DFT results

* Ba2IrO5 (Pnma), temperature: 600: Boltzmann equation in r²SCAN average phonon broadening relative to mode frequency at 600 K from the BTE with the r2SCAN functional 7.05 %, relative coherence contribution to the lattice thermal conductivity at 600 K (BTE, r2SCAN) 41.71 %
* chalcopyrite CdSnAs2 (I-42d), temperature: 600: Boltzmann equation in r²SCAN+rVV10 average phonon broadening relative to mode frequency at 600 K from the BTE with the r2SCAN functional 3.08 %, relative coherence contribution to the lattice thermal conductivity at 600 K (BTE, r2SCAN) 4.15 %